Calculated properties

Ti7VSi8 (space group Pmmm), Mn-for-Ti substitution (Mn_Ti) (site 5 of 5), 1 in 14 | HSE06 | substitution energy: 1.00 eV
hexagonal palladium monotelluride, Br-for-Te substitution (Br_Te), 1 in 16 | HSE06 | substitution energy: 0.44 eV